DFT results

CuMn6(P3O10)(P2O7)2 (P2_1/m, No. 11), metal: Li | r2SCAN+U | reduction limit against Li: 3.01 V | capacity for Li of the first step of reduction: 51 mAh/g
Mg8Pt4B (Fd-3m, No. 227) | r2SCAN meta-GGA | calculated band gap: 0.00 eV